Simulation summary

DFT (r2SCAN) predicts that LiBe2(BO3)F2 in Cc has a calculated band-gap energy of 7.83 eV. an optimally tuned hybrid with PBEsol's permittivity predicts that hexagonal neodymia (permittivity: PBEsol) (remark: 4f levels left out) has a calculated band-gap energy of 5.80 eV. As measured, it has a band gap of 4.6 eV. GW (G₀W₀@r2SCAN) gives Er2MgSe4 spinel (remark: 4f levels left out) a calculated band-gap energy of 3.06 eV. DD-r2SCANH gives TiP2S6 in Fdd2 a calculated band-gap energy of 2.81 eV. DFT (r2SCAN) predicts that BaMnBeAs2 in I-4m2 has a calculated band-gap energy of 0.27 eV. DFT-PBE predicts that Li5SiN3 in C2 has a calculated band-gap energy of 2.85 eV. hybrid DFT (HSE06) gives Cs2SnI6 in Fm-3m a calculated band-gap energy of 0.78 eV. hybrid DFT (HSE06) predicts that K2LaBiTe4 in P2/m has a calculated band-gap energy of 2.09 eV. r2SCANh gives YHS in P-6m2 a calculated band-gap energy of 2.69 eV. hybrid DFT (HSE06) gives NaLuTe2 in P-3m1 a calculated band-gap energy of 1.91 eV. DFT (r2SCAN) gives BaTa2O3(AsO4)2 in R-3m a calculated band-gap energy of 3.32 eV. hybrid DFT (HSE06) gives HfAuAl in F-43m a calculated band-gap energy of 0.93 eV.